Calculations on CsRbAu2 in P-3m1 with DFT-PBE yield a density of 5.29 g/cm3, an energy above the convex hull of competing phases of 34 meV atom⁻¹ and an energy of cohesion of 2.16 eV atom⁻¹. Calculations on Ni8Co9Y2 in R-3m with DFT (r2SCAN) yield a computed VBM–CBM gap of 0.00 eV.